Simulation summary

Crystal & Space group & System & measured & Method & Remark & Result \\
\hline
Cu3BiTe4 & P-43m & - & - & PBEsol & - & optical reflectivity at a wavelength of 589 nm 38.90 %; 589 nm refractive index 2.943; imaginary refractive index (589 nm) 1.929; 193 nm refractive index 1.438; imaginary refractive index (193 nm) 1.837 \\
CaYPd4Si2P2 & P4mm & +2% uniaxial strain along [110] & - & PBEsol & - & optical reflectivity at a wavelength of 589 nm 47.54 %; 589 nm refractive index 2.654; imaginary refractive index (589 nm) 2.624; 193 nm refractive index 1.873; imaginary refractive index (193 nm) 1.787 \\
Al3Ga3N5P & Pmm2 & - & - & r²SCAN-L & - & optical reflectivity at a wavelength of 589 nm 19.08 %; 589 nm refractive index 2.548; imaginary refractive index (589 nm) 0.082; 193 nm refractive index 2.546; imaginary refractive index (193 nm) 1.917 \\
MgTaRh2 & P4/mmm & - & - & WC & - & optical reflectivity at a wavelength of 589 nm 51.68 %; 589 nm refractive index 3.184; imaginary refractive index (589 nm) 2.975; 193 nm refractive index 1.343; imaginary refractive index (193 nm) 2.498 \\
Ag3KLiNaP2 & R3m & using the KNaLiAu3P2 cell parameters & - & PBEsol & doubtful & optical reflectivity at a wavelength of 589 nm 39.50 %; imaginary refractive index (589 nm) 1.838 \\
Pd2SnS6 & C2/m & - & - & rev-vdW-DF2 & - & optical reflectivity at a wavelength of 589 nm 56.60 %; 589 nm refractive index 3.719; imaginary refractive index (589 nm) 3.465; 193 nm refractive index 1.710; imaginary refractive index (193 nm) 1.447 \\
KCO2H & Cmcm & +2% biaxial (100) strain at constant perpendicular cell length & - & r²SCANh & - & optical reflectivity at a wavelength of 589 nm 4.035 %; 589 nm refractive index 1.503; imaginary refractive index (589 nm) 0.000; 193 nm refractive index 1.745; imaginary refractive index (193 nm) 0.007 \\
Fe4GaTi3 & P4/mmm & (001) biaxial strain, ε = +1.5% & - & PBEsol & - & optical reflectivity at a wavelength of 589 nm 59.84 %; 589 nm refractive index 4.566; imaginary refractive index (589 nm) 3.807; 193 nm refractive index 1.072; imaginary refractive index (193 nm) 2.257 \\
O6Pd3Zn & Cmmm & - & - & mBJ & - & optical reflectivity at a wavelength of 589 nm 37.16 %; 589 nm refractive index 4.021; imaginary refractive index (589 nm) 0.620; 193 nm refractive index 1.467; imaginary refractive index (193 nm) 1.423 \\
BiLaO6PbZr & R3 & - & - & HSE06+BSE & - & optical reflectivity at a wavelength of 589 nm 18.06 %; 589 nm refractive index 2.478 \\
Ta2ZrS2Se4 & P3m1 & - & - & r²SCAN+D3(BJ) & - & optical reflectivity at a wavelength of 589 nm 24.11 %; 589 nm refractive index 2.782; imaginary refractive index (589 nm) 0.599; 193 nm refractive index 2.145; imaginary refractive index (193 nm) 2.047 \\
Ni2SbSn & P-6m2 & +2.25% biaxial (11-20) strain at constant perpendicular cell length & - & r²SCAN & - & optical reflectivity at a wavelength of 589 nm 53.24 %; 589 nm refractive index 2.547; imaginary refractive index (589 nm) 3.034; 193 nm refractive index 1.112; imaginary refractive index (193 nm) 2.056 \\
Bi2Ir2O7 pyrochlore & - & (111) biaxial strain, ε = +0.75% & - & PBEsol & - & optical reflectivity at a wavelength of 589 nm 16.96 %; 589 nm refractive index 2.325; imaginary refractive index (589 nm) 0.378; 193 nm refractive index 1.722; imaginary refractive index (193 nm) 1.627 \\
Ti6Al2O & P-3m1 & - & - & LAK & - & optical reflectivity at a wavelength of 589 nm 53.94 %; 589 nm refractive index 3.005; imaginary refractive index (589 nm) 3.171; 193 nm refractive index 1.630; imaginary refractive index (193 nm) 1.694 \\
LiNaRu2Se6 & C2 & - & - & r²SCAN & - & optical reflectivity at a wavelength of 589 nm 35.51 %; 589 nm refractive index 3.116; imaginary refractive index (589 nm) 1.545; 193 nm refractive index 1.739; imaginary refractive index (193 nm) 1.300 \\
body-centered tetragonal In & - & +1% [001] uniaxial strain & unstrained In (I4/mmm): refractive index = 1.38 (at 710 nm, 298 K) & AM05 & - & optical reflectivity at a wavelength of 589 nm 88.26 %; 589 nm refractive index 1.145; imaginary refractive index (589 nm) 5.868; 193 nm refractive index 0.121; imaginary refractive index (193 nm) 1.747 \\